DFT results

DFT (PBEsol) gives Co4 Fe7 Ni3 (space group P4/mmm, no. 123) (ε_[001] = -2.25%, uniaxial) a lattice parameter a of 2.882 Å, a c of 18.48 Å, a volumetric mass density of 8.687 g cm⁻³, an avg. NN distance r$_{NN}$ of 2.426 Å, a shortest Ni–X distance (X in the first shell) of 2.426 Å and a first-shell Ni bond distance (max.) of 2.882 Å.

PW91 predicts that Na2Li3F5 (space group I4/mmm) (+3% biaxial strain in the (001) plane) (remark: doubtful) has a reciprocal of the direction-averaged inverse hole effective mass of 3.528 m₀.

DFT (PBEsol) predicts that CdAg (space group Pm-3m) has a density of states within about 0.2 eV of the Fermi energy of 0.250 states/eV per atom, a VRH shear modulus G of 21.15 GPa, an E$_{Hill}$ of 59.17 GPa, an elastic tensor component C$_{11}$ of 101.2 GPa, an elastic tensor component C$_{12}$ of 95.87 GPa and an elastic tensor component C$_{44}$ of 58.29 GPa.

TPSS gives Sc2InAl3N6 (space group Cm) (-4.5% biaxial strain in the (001) plane, other dimensions held) a calculated direct band gap of 1.956 eV.

optB88-vdW predicts that TaV2N3 (space group Cm) has a density of states within about 0.2 eV of the Fermi energy of 0.133 states/eV per atom.

DFT-LDA predicts that Hf1 O5 W1 (space group Amm2, no. 38) has a volumetric mass density of 7.623 g cm⁻³, an avg. NN distance r$_{NN}$ of 1.900 Å, a lattice parameter a of 3.822 Å, a unit-cell edge length b of 3.820 Å, a c of 13.20 Å and a mean bond length between the Hf site and its 5 nearest neighbours of 2.012 Å.

DFT-LDA gives Hf3 O8 Sn1 (space group P3m1, no. 156) (ε$_{biax}$ = +0.8% in the (0001) plane) a reciprocal of the direction-averaged inverse hole effective mass of 1.701 m₀, an elastic strain energy of 0.893 meV atom⁻¹ and a ⟨σ$_∥$⟩ (tension positive) of 0.694 GPa.

DFT (PBEsol) predicts that O4 Si1 Sn1 (space group Cmmm, no. 65) (ε$_{biax}$ = +0.8% in the (001) plane) has a calculated direct band gap of 2.020 eV.

PET-OMat-S (machine-learned potential) gives C1 Ge1 Si2 (space group R3m, no. 160) (ε$_{biax}$ = +0.5% in the (0001) plane) a cell volume per atom of 15 Å³ per atom.

rVV10 predicts that Ge2 Si3 (space group R$\bar{3}$m, no. 166) has a volumetric mass density of 4.259 g cm⁻³, an avg. NN distance r$_{NN}$ of 2.797 Å, a lattice parameter a of 2.922 Å, a c of 36.30 Å and a mean bond length between the Si site and its 12 nearest neighbours of 2.909 Å.

GFN1-xTB (tight binding) gives Ge1 Sn1 (space group C2/m, no. 12) ((010) in-plane biaxial strain of +4.5%, no out-of-plane cell relaxation) a softest optical mode frequency at q = 0 (negative if unstable) of 37.76 1/cm.

MS2 gives Hf1 N2 Zr1 (space group P$\bar{6}$m2, no. 187) (P$\bar{6}$m2 configuration, 17% heteroatomic pairs) (remark: doubtful: the k-mesh, or the interpolation on it, may be too coarse) a density of states within about 0.4 eV of the Fermi energy of 0.256 states/eV per atom.

DFT (PBEsol) gives Ge5 Hf1 N8 (space group Pm, no. 6) (remark: doubtful) a formation energy of -0.3 eV per atom.

optB88-vdW predicts that Co1 O1 Pt1 Se1 (space group R3m, no. 160) (ε_[1$\bar{1}$00] = +1.5%, uniaxial) has a calculated E$_{gap}$ of 0.0 eV.

DFT (PBE) gives Pt6GeSi2 (space group P-62m) (-2% biaxial strain in the (0001) plane) a calculated E$_{gap}$ of 0.0 eV.

DFT (PBEsol) gives O4 Sn1 Zn3 (space group P3m1, no. 156) a volumetric mass density of 5.945 g cm⁻³, an avg. NN distance r$_{NN}$ of 2.008 Å, a lattice parameter a of 3.278 Å, a c of 11.37 Å and a mean bond length between the Sn site and its 4 nearest neighbours of 2.316 Å.